1T-titanium diselenide by r²SCAN+rVV10 → density of states within about 0.4 eV of the Fermi level 0.265 states/eV per atom